Computed values

Task: estimate the DD-PBE0 on HSE06 geometries result for B_Si-V_Si in zinc blende SiC (3C polytype, charge -1, spin 1, about Cs symmetry, nucleus: C with 3 Si at 1.84 to 1.85 Å, 3.4 Å from the atom with the most spin, mean of 2 alike) (remark: the ground state is unsure; may be spin-contaminated).
Answer: isotropic ¹³C hyperfine coupling constant 52.2 MHz, ¹³C anisotropic hyperfine parameter b (A∥ = a + 2b) 28.3 MHz and Voronoi spin population of the atom 0.655 electrons

Task: estimate the ωB97X-D3(BJ) result for the formation of Hf(CH3O)3(HCHO) and HF from Hf(CH3O)4 and a free F atom via gas-phase abstraction.
Answer: q_Hf (Hirshfeld, product 1) 0.89 e, r_F–H (new bond in product 2) 0.93 Å, Mayer bond order (MBO) of the newly formed F–H bond in the second product 0.97 and F Hirshfeld charge (product 2) -0.22 e

Q: What does binary-encounter-Bethe (BEB) theory on G0W0 levels//ωB97X-D3(BJ) give for gaseous FeOBr (name: bromooxoiron) (remark: not checked against measurements)?
A: The total electron-impact ionization cross section at 100 eV is 8.79 Å², the total electron-impact ionization cross section at 200 eV is 7.38 Å², the total electron-impact ionization cross section at 500 eV is 4.61 Å² and the total electron-impact ionization cross section at 1000 eV is 2.88 Å².

Q: What does r²SCAN give for wurtzite AlN with Li on 2.08% of the cation sites and Ti on 4.17% of the cation sites (stress-free, one quasi-random Al45Ti2LiN48 cell, lowest unconstrained path found for polarization reversal in 48 formula units) (remark: not checked against measurements)?
A: The polarisation switching barrier is 80.1 meV per formula unit.

Q: What does transition-state theory on r2SCAN+rVV10 give for a single Cu adatom on Ag(110) (remark: this method missed its lab check on barriers; the prefactor is assumed, and may be tenfold off)?
A: The kex per path, adatom ↔ surface atom (T = 25 °C) is 3.1e+07 s⁻¹, the kex per path, adatom ↔ surface atom (T = 100 °C) is 3e+08 s⁻¹, the kex per path, adatom ↔ surface atom (T = 250 °C) is 3.8e+09 s⁻¹ and the kex per path, adatom ↔ surface atom (T = 400 °C) is 1.6e+10 s⁻¹.

Q: What does rev-vdW-DF2 give for Ir(100) with adsorbed CHCF?
A: The shortest C-Ir distance (adsorbate C, surface Ir) is 2.10 Å, the d(C–H) in the adsorbate is 1.10 Å, the intramolecular C–C bond length of the adsorbed species is 1.45 Å and the d(C–F) in the adsorbate is 1.36 Å.

Q: What does r²SCAN give for one additional F atom incorporated in an amorphous Mo2C matrix (in one cell, at the most stable site, with nearby atoms Mo 2.12, Mo 2.13, Mo 2.17, Mo 2.30 Å away, without zero-point energy) (remark: not checked against measurements; a site's energy may be too low, if the glass itself settled; a most stable site has a host atom moved to another place, and a lower one may have been missed; a learned potential made the glass)?
A: The solution energy per atom at the energetically most favourable site, relative to F2(g) is -1.67 eV.

Q: What does transition-state theory on RPBE with r2SCAN+rVV10's prefactor give for a single Pt adatom on Cu(110) under 3% of biaxial compression (remark: not checked against measurements; the adatom is metastable, as it's lower once it enters or rearranges the surface)?
A: The per-path rate constant for hopping in the direction with the second-lowest barrier at 25 °C is 6.3e-17 s⁻¹, the per-path rate constant for hopping in the direction with the second-lowest barrier at 100 °C is 3.5e-11 s⁻¹, the per-path rate constant for hopping in the direction with the second-lowest barrier at 250 °C is 0.00013 s⁻¹ and the per-path rate constant for hopping in the direction with the second-lowest barrier at 400 °C is 0.54 s⁻¹.

Q: What does optB86b-vdW on r2SCAN geometries give for gold diffusion via vacancies in TaN (P-62m) (on Ta's site, paired with a vacancy of Ta) (remark: the same calculation in r2SCAN missed its lab check; may not be converged with the cell's size)?
A: The activation energy of diffusion at a fixed vacancy concentration is 3.70 eV.

Task: estimate the r2SCAN on r2SCAN+rVV10 geometries result for a surface Hf atom (bonded to 5 O, and to Cl of the adsorbate; 1.2 Å below the adsorbate-free surface's top heavy atom; one of 2 alike) beside reacted AlCl3 (split into AlCl2 (on Hf and O) and Cl (on Hf)) on bare m-HfO2(001) surface (coverage 0.95 per nm²) (remark: the surface is metastable, as it has a lower form; other products may be lower).
Answer: atoms-in-molecules (AIM) charge on Hf in the ground state 2.55 e, Bader charge of Hf with the core hole (hole charge included) 2.69 e and initial-state ΔBE(Hf 4f7/2) range across like atoms (max − min) 0.20 eV

Task: estimate the ωB97X-D3(BJ) result for the transition state of the gas-phase reaction Ru(C2H5)Cp(CO)2 + C6H5OH → Ru(OC6H5)Cp(CO)2 + C2H6 (singlet path, step 1 of 2; second reactant: a molecular model of a phenolic hydroxyl; surface modeled: an oxidised carbon mask, or a resist).
Answer: d(H–C) for the bond formed by the reaction 1.28 Å and hydrogen-carbon bond order from Mayer analysis for the bond that the reaction forms 0.48

Task: estimate the harmonic transition-state theory on RPBE//rev-vdW-DF2 result for HCOOH* → HCOO* + H* on Mo(321) precovered with 3.0 (CH3)3CN/nm² (1.67 nm² cell) (remark: the layer rearranges into a higher form than its reference, and a lower one may exist; the layer has a lower arrangement that the search missed; counts from the reactant's rearranged layer; the search may have missed a lower arrangement of the layer).
Answer: base-10 logarithm of the per-site reverse rate constant in s⁻¹ at 300 °C and unit coverages -9.7